Calculated properties

| crystal | space group | theory | Drude plasma frequency [eV] |
|---|---|---|---|
| tetragonal HgSb2 | #98 | r2SCAN+rVV10, from the optical spectrum | 1.50 |